We ran DFT (r2SCAN) on Cr in an interstitial position (Cr_i) in alpha-aluminum oxide in R-3c, no. 167 (remark: the guest may have taken a host atom's site) and found that its shortest Cr–O bond length, q = +4 is 1.77 angstrom and its shortest Cr–O bond length, q = +3 is 1.90 angstrom. We ran DFT (r2SCAN) on a Si dangling bond with two Si back bonds and one O back bond near the Si(001)/HfO2 interface after Cl addition (0.6 Å into the Si from interface 2, the lower (001) face of Si against HfO2) (remark: one site in one model; shallow levels aren't counted; a lower structure may be missing) and found that its stable charge q for EV ≤ EF ≤ EC of Si is 0.00 e. We ran CCSD(T)//PBE0-D3(BJ) on the gas-phase reaction GeMe3(iPr-amd) → GeMe3 + iPr-amd (iPr-amd: N,N'-diisopropylacetamidinato) (remark: not checked against measurements) and found that its enthalpy of bond dissociation at 298 K is 326.1 kJ mol⁻¹. When interstitial H in Al3Sc in Pm-3m (most stable site, H next to 2 Al and 2 Sc, H taken from H2 gas) is calculated with DFT (r2SCAN) (remark: not checked against measurements), the solution energy without ZPE correction is 0.71 eV and the E_sol (with ZPE) is 0.75 eV. When a C atom (in C6H7; bonded to 3 H and C) of reacted Pt(MeCp)Me3 (split into C3H9Pt (on Si and Ti) and C6H7 (on Ti)) on clean C54 TiSi2(001) surface (coverage 0.64 per nm²) is calculated with r2SCAN ΔSCF on r2SCAN+rVV10 geometries (remark: its lab check passed, but had no case like this; the thin slab distorts; the surface is metastable, as it has a lower form; other products may be lower), the C 1s XPS peak position on a Fermi-referenced binding-energy scale calibrated with one measured line is 285.27 eV. We ran scalar-relativistic LDA on a free pair of neutral gallium and arsenic atoms (lowest electronic state found, relative to the separate atoms) (remark: not checked against measurements) and found that its two-body interaction energy at 1.2 Å separation is 37.87 eV, its two-body interaction energy at 1.3 Å separation is 23.13 eV, its two-body interaction energy at 1.4 Å separation is 13.65 eV, its two-body interaction energy at 1.5 Å separation is 7.481 eV, its two-body interaction energy at 1.6 Å separation is 3.486 eV and its two-body interaction energy at 1.8 Å separation is -0.619 eV. We ran PBEsol on HSE06 geometries on a N self-interstitial (N_i) in wurtzite gallium nitride (charge +1, spin 1, about Cs symmetry, nucleus: Ga with 4 N at 1.96 Å, 2.91 Å from the atom with the most spin) and found that its ⁶⁹Ga nuclear quadrupole coupling eQV_zz/h is 2.36 MHz and its spin-up minus spin-down electron count in the atom's Voronoi cell is 0.004 electrons. We ran ωB97X-D3(BJ) on gaseous Pt(SiH3)(CH3)2Cp and found that its molecular dipole moment is 2.18 D. We ran DFT (r2SCAN) on interstitial Cu at the Σ5 (310)[001] symmetric tilt grain boundary in diamond-cubic Si (charge +1, one solute atom per 0.94 nm²) (remark: not checked against measurements; no finite-size charge correction) and found that its segregation energy at the most stable site, relative to an interstitial site in bulk Si (negative = favorable segregation) is -0.39 eV. When Y- and Nb-codoped o-ZrO2 (Pca2₁), Y at 6.25% and Nb at 6.25% of the cation sublattice (clamped to the polar phase's (001) plane at -2% biaxial strain, in its own lowest orientation, one quasi-random Zr28Y2Nb2O64 cell) is calculated with r2SCAN+rVV10, the CN_eff(Y) is 6.8, the mean bond length of yttrium atoms is 2.260 angstrom, the CN_eff(Zr) is 6.7, the mean bond length of zirconium atoms is 2.144 angstrom, the CN_eff(Nb) is 6.4 and the mean bond length of niobium atoms is 2.041 angstrom. When w-Al0.75Sc0.25N:Gd with Gd at 4.17% of cation sites (stress-free, one quasi-random Al34Sc12Gd2N48 cell) is calculated with DFT-PBEsol (remark: the same calculation in r2SCAN+rVV10 missed its lab check), the kt² is 17.2 %. We ran DFT (r2SCAN) on the C-C pair (CO–CO) in ordered Hf0.5Zr0.5O2 in Pc, no. 7 (polar orthorhombic phase, Hf and Zr in alternate (001) planes, charge -2, at a 4-fold site of O and a 3-fold site of O, C1 symmetry, local vibrational mode: the highest of 2, mainly a stretch of C-C) (remark: its lab check passed, but had no case like this) and found that its harmonic frequency is 1001 cm^-1 and its harmonic frequency with both ¹²C atoms of the defect replaced by ¹³C is 962 cm^-1. When Ti single atom on defective free-standing 1H-MoSe2 monolayer with a seven-atom vacancy (1 Mo + its 6 Se neighbours) (where it lands) is calculated with r2SCAN+rVV10 (remark: this method missed its lab check), the out-of-plane distance from the center plane of the sheet is 0.71 angstrom. When thermal ALD of CoSi on Co/Si-terminated CoSi(100) from Co(tmeda)Cl2, then SiH4, then H2 (doses: 10 Pa for 2 s then 100 Pa for 10 s then 100 Pa for 10 s, with 5 s purges, tmeda: tetramethylethylenediamine) is calculated with a mean-field microkinetic model on RPBE//rev-vdW-DF2 (worse than guessing on published processes) (remark: this model missed its lab check; growth from the precursor alone may be false; the precursor already loosens a ligand as it lands; the model has no sink for the precursor's carbon, so any that stays limits growth; no sign that the precursor is stable; some by-products' volatility is assumed; a dose's limit may be the assumed depth at some temperatures), the high-temperature end of the ALD window for a scan from 50 to 400 °C is 50 °C. When MoCl5 adsorbed on a full inhibitor layer of butylamine (bound by BuNH2 → C4H11N*; 1.7 per nm²) on a-Si3N4 slab terminated by NH2 (4.3 nm⁻²) and NH (4.3 nm⁻²) (1.16 nm² cell) is calculated with r2SCAN+rVV10 (remark: not checked against measurements; one patch of a glass that a learned potential made; the slab has a lower form), the E_ads of the molecule (negative = bound) is -2.46 eV. We ran rev-vdW-DF2 on *CH3NH2 → *CH2NH2 + *H on CoSi2(111) (Si-terminated) (remark: this method missed its lab check) and found that its Ea from the adsorbed reactant is 1.44 eV and its ETS relative to the gas-phase reactant is 0.27 eV. We ran r2SCAN (VASP) on V on Si's site at the stacking fault (4,1) on (0001) in SiC in P63mc (4H polytype, Zhdanov numbers counted towards the Si face, charge +1) (remark: not checked against measurements; uncertain by about 0.005 eV from the potential step across the fault) and found that its energy change on moving the guest from a bulk cubic site on its lower-energy side of the polar fault to the site nearest the fault plane (negative if bound) is 0.085 eV and its energy change on moving the guest from a bulk cubic site on its lower-energy side of the polar fault to the lowest-energy site near the fault (negative if bound) is 0.002 eV. We ran HSE06 on r2SCAN geometries on an In atom (bonded to 6 O; 3.87 Å from the defect) (the higher in coupling of 2 such) at an O vacancy holding two H (charge 0; as two H on metals; the missing O was bonded to 2 In and 2 Zn; nearest metals Zn at 2.0 Å, In at 2.1 Å, In at 2.2 Å, Zn at 2.5 Å and Zn at 3.4 Å) in non-crystalline In–Ga–Zn oxide with [In]:[Ga]:[Zn] = 2:1:1 (remark: such values missed their lab check, which had only other elements; a learned potential made the glass) and found that its ¹¹⁵In quadrupolar coupling constant C_Q is 249 MHz. When layered hexagonal AlN (layers constrained to be planar) co-doped with 4.17% Ti on the cation sublattice and 4.17% C on the anion sublattice (stress-free, one quasi-random Al46Ti2C2N46 cell) is calculated with r2SCAN+rVV10, the mean Bader net atomic charge on aluminum is 2.52 e, the mean Bader net atomic charge on titanium is 2.02 e, the mean Bader net atomic charge on nitrogen is -2.49 e and the mean Bader net atomic charge on carbon is -2.84 e. We ran HSE06 on r2SCAN geometries on an In atom (bonded to 6 O at 2.09 to 2.40 Å) in amorphous In-Ga oxide (In:Ga = 3:1) (defect-free, quenched sample 1) (remark: such values missed their lab check, which had only other elements; a learned potential made the glass) and found that its ¹¹⁵In quadrupolar coupling constant C_Q is 161 MHz. When a Zn atom (neighbours O at 1.90, 1.94, 2.02 and 2.15 Å; nearest metal Zn at 2.78 Å; 1.58 Å from the defect) at an O vacancy (charge +1; the missing O was bonded to 2 Ga and 2 Zn; nearest metals Zn at 1.6 Å, Ga at 1.8 Å, Ga at 2.3 Å, Zn at 2.4 Å and Ga at 3.4 Å) in amorphous In-Ga-Zn oxide (In:Ga:Zn = 1:3:2) is calculated with LAK on r2SCAN geometries (remark: not checked against measurements; a learned potential made the glass; the isotropic part lacks core polarization; this form is never the stable one in HSE06), the A_iso(⁶⁷Zn) is 44.6 MHz, the ⁶⁷Zn hyperfine tensor eigenvalue closest to zero is 38.4 MHz, the principal value of A(⁶⁷Zn) with the second-largest magnitude is 40.0 MHz and the largest-magnitude principal value of the ⁶⁷Zn hyperfine tensor is 55.6 MHz. We ran optB88-vdW//rev-vdW-DF2 on SiCl adsorbed on Rh(111) (1.01 nm² cell) and found that its mean formation energy per adsorbate at 1.0 per nm², referenced to SiH4(g), HCl(g) and H2(g) is -2.80 eV, its mean formation energy per adsorbate at 3.0 per nm², referenced to SiH4(g), HCl(g) and H2(g) is -2.83 eV, its mean formation energy per adsorbate at 4.0 per nm², referenced to SiH4(g), HCl(g) and H2(g) is -2.82 eV, its mean formation energy per adsorbate at 5.0 per nm², referenced to SiH4(g), HCl(g) and H2(g) is -2.82 eV, its mean formation energy per adsorbate at 6.0 per nm², referenced to SiH4(g), HCl(g) and H2(g) is -2.83 eV and its mean formation energy per adsorbate at 7.0 per nm², referenced to SiH4(g), HCl(g) and H2(g) is -2.82 eV. When an In atom (bonded to 6 O; 2.98 Å from the defect) at interstitial H (charge -1; as a hydroxyl; nearest metals In at 2.6 Å, Zn at 2.7 Å, In at 2.8 Å, Zn at 2.8 Å and Zn at 2.9 Å) in indium zinc oxide (amorphous, 1 In per 2 Zn) is calculated with DFT (r2SCAN) (remark: such values missed their lab check, which had only other elements; a learned potential made the glass; metals trap two of the electrons, and in HSE06 such forms are almost never as stable as charge +1; includes a lasting rearrangement of the glass), the ¹¹⁵In quadrupolar coupling constant C_Q is -277 MHz and the ηQ is 0.27. When an inhibitor layer of butanal (bound by butanal → C4H7O* + ½ H2) on clean (0001) surface of ruthenium (1.57 nm² cell, 0.6 molecules per nm²) is calculated with r2SCAN+rVV10, the workfunction is 4.63 eV.